Computed values

Q: What does rev-vdW-DF2 give for the reaction cyclo[CH(SiH3)CHCHCHCH]* → (Cp)* + SiH3* on Si-terminated HfSi(210) (axes b < c < a)?
A: The Si–C distance in the transition state, breaking bond is 2.76 Å, the rigid-slab imaginary frequency at the first-order saddle point, given as a positive number is 122 cm^-1, the q_Bader(ads) at the TS is -0.84 e and the ZPE correction to Ea,fwd is -0.05 eV.